First-principles data

Compound; System; Functional; Remark; Result
amorphous SiO2 with 4.1 OH per nm²; "reaction O-H* + MoCl5 → O-MoCl4* + HCl at a full inhibitor layer of butyl(dimethylamino)dimethylsilane (bound by SiMe2(nBu)(NMe2) + H* → SiC6H15* + C2H7N; 2.1 per nm²), less one molecule per cell,, 1.45 nm² cell"; r2SCAN+rVV10; "one patch of a glass that a learned potential made; the slab has a lower form"; "Bader charge of the reacting O atom at the transition state -1.39 e; Bader charge of the reacting H atom at the transition state 0.51 e; Bader charge of the reacting Mo atom at the transition state 2.18 e; Bader charge of the reacting Cl atom at the transition state -0.50 e"
a-Al₂O₃ with a surface OH coverage of 7.2 per nm²; "reaction Mo(CO)6 → Mo(CO)5* + CO at a full inhibitor layer of methanesulfonic acid (bound by MeSO3H + OH* → CH3SO3* + H2O; 3.6 per nm²), slab cell with a surface area of 1.11 nm²"; r2SCAN+rVV10; "an unconfirmed saddle; one patch of a glass that a learned potential made; the slab has a lower form"; "Bader charge of the reacting O atom at the transition state -1.45 e; Bader charge of the reacting Mo atom at the transition state 1.44 e; Bader charge of the reacting C atom at the transition state 1.15 e"
a-HfO₂ with a surface OH coverage of 6.7 per nm²; "reaction O-[C6H11]* + HfCp(NMe2)3 → O-Hf(C5H5)(NMe2)2* + [C6H11]NMe2 (HfCp(NMe2)3 = (cyclopentadienyl)tris(dimethylamido)hafnium) at a full inhibitor layer of 3-hexyne (bound by hexyne + H* → C6H11*; 2.5 per nm²), less one molecule per cell,, slab cell with a surface area of 1.19 nm²"; r2SCAN+rVV10; "an unconfirmed saddle; one patch of a glass that a learned potential made"; "Bader charge of the reacting O atom at the transition state -1.21 e; Bader charge of the reacting C atom at the transition state 0.34 e; Bader charge of the reacting Hf atom at the transition state 2.42 e; Bader charge of the reacting N atom at the transition state -1.05 e"